DFT results

compound & symmetry & case & functional & remark & result \\
\hline
tetragonal lanthanum vanadate & - & point defect $\mathrm{H_{O}}$, 12.5% H & r2SCAN & - & calculated gap between filled and empty levels 0.871 eV \\
Ba$_4$GeTeI$_2$ & P2/m & point defect $\mathrm{Ge_{Te}}$ (q = 0), 32-atom cell & HSE06 & - & calculated gap between filled and empty levels 0.027 eV; net spin moment of the cell 2 μB; largest spin moment on one atom 0.400 μB \\
W2Mo2S3Te5 & P3m1 & Sb substituting for S (site 3 of 3), 1 in 12 & rVV10 & doubtful: the moment doesn't fit the electron count, so bands are partly filled on this k-mesh & calculated gap between filled and empty levels 0.000 eV \\
SnGe$_7$ & P$\bar{4}$m2 & point defect $\mathrm{V_{Ge}}$ (q = 0) (site 2 of 4), 32-atom cell & r2SCAN & - & calculated gap between filled and empty levels 0.000 eV \\
In3Ga2AlAs6 & Pm & Pb substituting for Al, 1 in 4 & MS1 & - & calculated gap between filled and empty levels 0.000 eV \\
InGa$_3$N$_2$As$_2$ & R3m & point defect $\mathrm{P_{N}}$ (next to 3 Ga and 1 In), 1 in 8 & HISS & - & calculated gap between filled and empty levels 0.053 eV \\
SrNi$_2$F$_6$ & P$\bar{3}$1m & point defect $\mathrm{Cu_{Ni}}$, 1 in 6 & HSE12s & - & calculated gap between filled and empty levels 6.536 eV; net spin moment of the cell 11 μB; largest spin moment on one atom 1.834 μB \\
hexagonal-diamond Ge & P63/mmc & Li substituting for Ge, 3.12% Li & HSE06 & - & calculated gap between filled and empty levels 0.000 eV \\
MgZrTiO5 & Cmc21 & Sc substituting for Ti, 1 in 6 & Hartree-Fock & - & calculated gap between filled and empty levels 13.06 eV \\
CsCaMnCl$_6$ & C2 & point defect $\mathrm{I_{Cl}}$ (site 1 of 3), 1 in 18 & GW (G0W0@r2SCAN) & - & calculated gap between filled and empty levels 2.946 eV \\
Ag2GeSTe2 & Cm & Mg substituting for Ag, 1 in 12 & r2SCAN & - & calculated gap between filled and empty levels 0.000 eV \\
In$_4$GaP$_2$As$_3$ & P1 & point defect $\mathrm{N_{P}}$ (next to 1 Ga and 3 In), 1 in 6 & PBEsol & - & calculated gap between filled and empty levels 0.000 eV \\